ωB97X-D3(BJ) run on gaseous POF2, name: difluorooxophosphorus finished: Hirshfeld charge q(P) = 0.52 e, Hirshfeld charge q(O) = -0.32 e, per-atom F Hirshfeld charge = -0.10 e, integrated spin density on the P atom (Hirshfeld partitioning) = 0.59, integrated spin density on the O atom (Hirshfeld partitioning) = 0.24, Hirshfeld ρs per F atom = 0.09
CCSD(T)//ωB97X-D3(BJ) run on gas-phase DI channel e⁻ + CBr3I → 2e⁻ + CBr2I⁺ + Br finished: thermochemical threshold at 0 K = 9.91 eV
PBE0-D3(BJ)//ωB97X-D3(BJ) run on gas-phase dissociative ionization e⁻ + SiCpCl → SiCp⁺ + Cl + 2 e⁻ (remark: not checked against measurements) finished: thermochemical threshold at 0 K = 9.48 eV
r²SCAN on r²SCAN+rVV10 geometries run on a-InGaZnO4 functionalized with OH at 6.9 groups/nm², adsorbed product of the step O-GaEt2* + H2O → O-GaEt(OH)* + C2H6 (earlier: GaEt3 binds at O-H and loses Et as C2H6), adsorbed at a surface density of 0.86 × 10¹⁴ per cm² (remark: one small patch, and a learned potential made the glass; the surface is metastable, as it has a lower form; the product may have lower forms) finished: adsorption-induced vacuum level shift ΔE_vac (relative to the surface without adsorbate) = -0.33 eV
rev-vdW-DF2//r²SCAN+rVV10 run on adsorbate-free anatase TiO2(101), etch step *OH + *OH → *O + H2O(g) (H2O forming from OH and a neighbouring OH; once the site has reacted with 2 HF), 1.16 nm² surface cell (remark: not checked against measurements; a better way to the gas may need less) finished: reaction energy of the product desorption step = 0.67 eV
CCSD(T)//PBE0-D3(BJ) run on gas-phase reaction Pt(MeCp)HMe2 → Pt(MeCp)Me + CH4 (remark: not checked against measurements; a ground state's spin is unsure) finished: reaction enthalpy at 298 K = 96.0 kJ/mol
optB88-vdW//r²SCAN+rVV10 run on bare TiN(100), MoCl5 adsorbed on a full inhibitor layer of pivalic acid (bound by tBuCOOH → C5H9O2* + ½ H2; 3.9 per nm²), less one molecule per cell,, 1.78 nm² cell (remark: not checked against measurements; the adsorbed precursor is ionized, so this holds only at about one per cell) finished: adsorption energy for molecular (undissociated) adsorption, negative if favorable = -1.54 eV
r²SCAN+rVV10 run on AlCl3 on the 2×1 reconstructed Si(100) surface terminated by one Br per dimer atom, coverage 0.85 × 10¹⁴ cm⁻², molecular state finished: closest bonding distance of adsorbate Al to surface Br = 2.71 angstrom, largest change in Al-Cl bond length on adsorption = 0.030 angstrom